First-principles data

formula, symmetry, case, method, remark, result, experimental value
Hf2TaSSe5, P3m1, "neutral Se vacancy (site 5 of 5), 36-atom cell, from the pure elements", rVV10, -, formation energy 3.56 eV, -
Sc₃Se(001) slab, #63, 16.9 Å film, LDA, -, calculated VBM–CBM gap 0.00 eV, -
YSc4AlN6, P3m1, -, r²SCAN, -, E_f -1.94 eV per atom, -
Sc₆SeS₅(010) slab, #12, 5.5 Å film, SG4, -, mean density of states in a window of roughly ±0.2 eV centred on EF 0.636 states/eV per atom, -
Ga₇PAs₆, #8, "neutral gallium-site vacancy (VGa) (site 4 of 7), 42-atom cell, from the pure elements", SOGGA, doubtful: it includes the strain energy of another functional's geometry, formation energy 3.15 eV, -
FePd₆Zn₅, #12, -, BEEF-vdW, -, mean density of states in a window of roughly ±0.4 eV centred on EF 0.398 states/eV per atom; near-EF spin polarization -40.77 %; highest spin magnetic moment among all atomic sites 3.041 μB, -
CsCuF₃(100) slab, #127, 6.4 Å film, LDA, doubtful: it includes the strain energy of another functional's geometry, γ_surf 0.45 J/m², -
Sc₂InS(112̄0) slab, #160, 7.0 Å film, r²SCAN, -, average distance from each atom to its closest neighbor 2.596 Å; film thickness t from the outermost nuclear positions 5.733 Å; minimum distance between any two atoms 2.469 Å, -
HfZrS4, C2/c, -, HSE06+D3, -, calculated VBM–CBM gap 1.88 eV, -
TiNb₃C₂N₂(100) slab, #139, 10.9 Å film, PBEsol, -, mean density of states in a window of roughly ±0.2 eV centred on EF 0.405 states/eV per atom, -
TiTaNb₂N₄, #99, "neutral niobium-on-titanium antisite (NbTi), 32-atom cell, from the pure elements", r2SCAN+SOC, -, formation energy 1.33 eV, -
Nb₃Ni₅Sb₅, #5, "niobium-site manganese (MnNb) (site 1 of 2), 1 in 6", r²SCAN, "doubtful: the moment doesn't fit the electron count, so bands are partly filled on this k-mesh", net spin magnetic moment per cell 2.113 μB; highest spin magnetic moment among all atomic sites 3.825 μB, -
BaCuPS₄(100) slab, #82, 10.1 Å film, HISS, -, calculated VBM–CBM gap 3.85 eV, -
ikunolite (Bi₄S₃), -, -, vdW-DF-cx, -, mean density of states in a window of roughly ±0.4 eV centred on EF 0.197 states/eV per atom, -
Cu₄Al₃(112̄0) slab, #160, 5.4 Å film, PBEsol, -, calculated VBM–CBM gap 0.00 eV, "bulk Cu4Al3 (monoclinic): band gap 0 eV (metallic, no gap)"
Sn₅Ge₂Si₅, #1, "tin-site thallium (TlSn) (site 1 of 5), 1 in 10", r²SCAN, -, calculated energy separation between the highest filled and lowest empty states 0.000 eV, -
ordered AlAs₀.₆Sb₀.₄(010) slab, #8, 6.2 Å film, MS2, -, calculated minimum direct band gap 0.561 eV, -
HfZrSnSe6, -, sheet, HISS, doubtful, calculated largest gap near EF 1.137 eV, -
K₄ZnBi₂, #20, "bismuth-site arsenic (AsBi), 1 in 8", WC, doubtful: it includes the strain energy of another functional's geometry, substitution energy -0.25 eV, -
Ir₅Co₃, #65, "neutral cobalt-site vacancy (VCo) (next to 2 Co and 10 Ir), 32-atom cell", r²SCAN, -, mean outward displacement of first-shell atoms from the defect site -0.019 Å; maximum host-atom displacement 0.053 Å, -
CoPtNi₂, #139, -, PBEsol, -, volume 11.7 A^3/atom, -
InAlPSb, P3m1, "neutral Al-on-Sb antisite, 36-atom cell, from the pure elements", PBEsol, -, formation energy 0.87 eV, -
HfCo₄As₂, #136, "arsenic-site silicon (SiAs), 1 in 8", MACE-MPA-0 (machine-learned potential), -, substitution energy -0.78 eV, -
IrNiAg₅, #8, -, vdW-DF-C09, -, mean density of states in a window of roughly ±0.4 eV centred on EF 0.814 states/eV per atom, -